Q: What does r²SCAN give for the (110) facet of PdCd4 (Im-3m) (terminated at a different atomic plane)?
A: The work function φ is 3.86 eV.